Simulation summary

- BaSrAgSb (F-43m, #216), point defect Bi_Sb, substitution level 1/8: DFT-LDA (remark: doubtful: it includes the strain energy of another functional's geometry) substitution energy 0.24 eV
- Co2PtNiCu4 (P3m1, #156), (11-20) surface plane, d_slab = 5.1 Å: r²SCAN mean density of states in a window of roughly ±0.2 eV centred on EF 0.597 states/eV per atom, spin polarization ratio near the Fermi energy -41.32 %, maximum local spin moment 2.097 μB
- Zr3AuN (Pm-3m, #221): GGA-PBEsol Poisson's ratio νH in the Hill approximation 0.304, polycrystalline P-wave velocity 5.440 km s⁻¹, shear sound speed (polycrystalline) 2.886 km s⁻¹, elastic-constant Debye temperature TD 372.3 K
- CsKZnSn (P21/m, #11), point defect Si_Sn, substitution level 1/8: TM calculated E_gap (HOMO-LUMO) 0.155 eV
- C14 Laves phase Mg2Cu3Si: GGA-PBEsol mean density of states in a window of roughly ±0.4 eV centred on EF 0.230 states/eV per atom
- Sc4Te4Se (C2/m, #12), (110) surface plane, d_slab = 15.1 Å: r²SCAN average nearest-neighbor distance 2.763 Å, film thickness (nucleus to nucleus) 15.22 Å, closest atom–atom distance 2.557 Å
- Li2Sb (P31c, #159), point defect Cd_Li (13-fold site), substitution level 1/36: SG4 substitution energy 0.56 eV
- TiCuAl5 (Cm, #8): DFT-LDA mean density of states in a window of roughly ±0.4 eV centred on EF 0.572 states/eV per atom
- VPtGa (I4mm), neutral Pt-on-Ga antisite, 27-atom cell: GGA-PBEsol mean density of states in a window of roughly ±0.4 eV centred on EF 0.631 states/eV per atom
- PtPdF5 (C2/c, #15), neutral point defect Pt_Pd, calculated in a cell of 28 atoms: GGA-PBEsol mean density of states in a window of roughly ±0.4 eV centred on EF 0.443 states/eV per atom
- Ta3Sn (Pm-3n, #223), point defect Cd_Sn, substitution level 1/8: r2SCAN+SOC substitution energy 1.62 eV
- HgPo (P3121): r2SCAN+SOC calculated E_gap (HOMO-LUMO) 0.000 eV